Computed values

tetragonal Pr2Fe3CoGe4 (P-4m2) was studied in r2SCAN, where its min. plasma freq. over all directions equals 1.84 eV, its intraband plasma frequency maximised over crystal directions equals 2.16 eV, its intraband plasma frequency for a-axis polarisation equals 1.84 eV, its ωp (E ∥ b) equals 1.84 eV, its plasma frequency along the c axis equals 2.16 eV and its Fermi velocity (RMS average) equals 2.52 10⁵ m/s.
Within r2SCAN, orthorhombic Gd3Pd4Zn4 (Immm) is found to have a min. plasma freq. over all directions of 2.73 eV, an intraband plasma frequency maximised over crystal directions of 4.56 eV, an intraband plasma frequency for a-axis polarisation of 4.56 eV, an ωp (E ∥ b) of 2.96 eV, a plasma frequency along the c axis of 2.73 eV and a Fermi velocity (RMS average) of 4.64 10⁵ m/s.
Within r2SCAN, orthorhombic NbNiAs (Pnma) is found to have a min. plasma freq. over all directions of 1.96 eV, an intraband plasma frequency maximised over crystal directions of 2.16 eV, an intraband plasma frequency for a-axis polarisation of 2.16 eV, an ωp (E ∥ b) of 1.96 eV, a plasma frequency along the c axis of 2.16 eV and a Fermi velocity (RMS average) of 4.20 10⁵ m/s.